Simulation summary

MgAlON [R3m] / r²SCAN+rVV10 / self-trapped hole (STH) level above Ev: 1.21 eV / self-trapping energy of the hole polaron: 0.26 eV
Be₈PbSn₇As₁₂P₄ [P1], (001) surface / r2SCAN (remark: perhaps lowered by a distortion) / surface energy: 0.87 J/m^2
Rb2CrS3 [C2/c] / r²SCAN+rVV10 (remark: the magnetic order is undecided) / magnetic moment per atom: 0.33 μ_B/atom
beta-cristobalite silicon(IV) oxide [I-42d] / HSE06 / calculated band gap: 7.60 eV [experimental value: SiO2 (phase not stated): band gap = 9.0 eV (indirect)]
Pb16Ti15MoO48 [Fmm2] / r2SCAN / D_calc: 7.76 g/cm3 / formation energy ΔEcp relative to the most competing phases: 13 meV per atom / E_coh: 5.70 eV/atom / density of states at the Fermi level: 0.00 per eV per atom
Ra4CoO6 [R-3c] / r2SCAN / ΔHf: -2.17 eV/atom
MnCo [P4/mmm], (001) surface / r2SCAN / surface energy: 2.59 J/m^2
kesterite CuZn₂InS₄ / HSE06 / magnetic moment per atom: 0.00 μ_B/atom
Cu₄SnP₁₀ [R3m] / r2SCAN / D_calc: 4.18 g/cm3 / formation energy ΔEcp relative to the most competing phases: -25 meV per atom / E_coh: 3.70 eV/atom
huntite-type yttrium gallium borate, (01-12) surface / r2SCAN / surface energy: 1.47 J/m^2
Li₂Pd [P6/mmm] / r2SCAN / ΔHf: -0.34 eV/atom
BaSrZrSnO6 [F-43m] / HSE06 / ΔHf: -2.84 eV/atom
U(C2O4)2·2H2O [C2/c] / HSE06 / calculated lowest direct bandgap: 3.17 eV
ZrPd₂Cu [I4/mmm] / r2SCAN / D_calc: 9.85 g/cm3 / formation energy ΔEcp relative to the most competing phases: 24 meV per atom / E_coh: 5.06 eV/atom / density of states at the Fermi level: 0.39 per eV per atom
Ca₂InN [Cmcm], (001) surface / r2SCAN (remark: on (001), next to Ca, In and N) / dissociative adsorption barrier of gas-phase N₂ (r2SCAN): 1.96 eV
Cu2InGaTe4 [I-4] / r²SCAN+rVV10 / G: 24 GPa / Young's modulus: 64 GPa
Pd4ZnAl3 [R-3m], (11-20) surface / r2SCAN (remark: on (11−20), S next to Al, H to Pd) / r2SCAN H₂S* dissociation barrier: 0.27 eV / transition-state energy ETS for dissociative adsorption of H₂S (r²SCAN): -0.007 eV
Ti₆ON [P-31c] / r2SCAN / calculated band gap: 0.00 eV
In4AsP3 [P-43m], interstitial S / the study of a defect in HSE06 (with r²SCAN+rVV10's lattice and size correction) / donor ionisation energy EC − ED calculated with HSE06: 0.81 eV / min(ET − EV, EC − ET) for the deepest defect level in HSE06: 0.33 eV
Ag₂₄TaSb₇S₃₂ [Cm] / r²SCANh / D_calc: 4.99 g/cm3 / formation energy ΔEcp relative to the most competing phases: 0 meV per atom
Pd3AuGa4 [R3], (10-11) surface / RPA, on RPBE's structures / E_ads^RPA(CO): -0.64 eV
Ti₂GeN [P6₃/mmc] / PBEsol / G: 97 GPa / Young's modulus: 248 GPa
TbFe4B [P6/mmm] / r2SCAN / G: 88 GPa / Young's modulus: 222 GPa
TaPt3 [Pmmn] / r2SCAN / G: 97 GPa / Young's modulus: 261 GPa
NaGdPd₆O₈ [Pm-3] / r2SCAN / ΔHf: -1.26 eV/atom
KTl₄Se₂I [I4/mcm] / G0W0@r²SCAN / calculated Eg^G₀W₀: 1.06 eV
AgCu₂PSe₄ [P-42m] / HSE06 / V/N: 30.6 Å3/atom
Sb₄As₃Te [Pm], (110) surface / r²SCAN+rVV10 / surface energy: 0.39 J/m^2
Li₅GaGe₂O₈ [P2₁] / HSE06 / calculated lowest direct bandgap: 5.04 eV
DyTl [Pm-3m], (110) surface / r2SCAN / E_vac − EF: 3.70 eV
kagome Fe₃Sn₂, vacancy: Fe / two-component LDA, unrelaxed / positron lifetime τ(V_Fe): 192 ps
HfPtAl [P-62m], (11-21) surface / r2SCAN (remark: on the HfPt side of (11−21), next to Hf and Pt) / r2SCAN final-state (FS) energy of CH₄ split into neighbouring adsorbates: -0.38 eV